DFT results

r2SCAN+rVV10 gives the etch step (*Si)2SiCl2 + Cl(g) → (*Si)SiCl3 + *Si• (Cl• breaking the Si-Si back bond; once the site has reacted with 1 Cl2) on Si(111) with a full layer of Cl, one on each top Si atom (1.15 nm² surface cell) (remark: an adsorbed atom starts beneath the surface; includes the strain of a crowded layer; without the halogen atom's spin-orbit coupling) a zero-point correction to the adsorption energy before reaction of 0.01 eV.

r2SCAN+rVV10 gives the reaction O-SiMe2(NMe2)* + H2O → O-SiMe2(OH)* + HNMe2 (co-reactant's ligand exchange; following O-H* + SiMe2(NMe2)2 → O-SiMe2(NMe2)* + HNMe2; the grafted Si is bonded to one O of the surface) on amorphous SiO2 surface bearing 4.1 OH groups per nm² (1.45 nm² surface cell) (remark: one patch of a glass that a learned potential made) a zero-point energy correction to the adsorption energy before reaction of 0.12 eV and a zero-point vibrational contribution to the energy of reaction, from isolated reactants to isolated products of 0.16 eV.